Compound  Space group  Case  Theory  Theoretical smallest direct gap [eV]
Cd₂Mg₂S₃Se  Pmm2  -  B3LYP  3.198
ordered GaSe₀.₆₂₅S₀.₃₇₅  P3m1  (0001)-plane biaxial strain: -1.5%  HSE06@PBE  2.009